Computed values

RuRhZnSn intermetallic (F-43m); DFT-PBEsol; calculated bandgap energy: 0.00 eV